Computed values

Compound, Space group, Functional, Calculated band gap [eV]
C24H16Cl4Hg2N6, P-1, r2SCAN+rVV10, 2.4
BiCrO₄, "Fddd, #70", DFT-HSE06, 1.5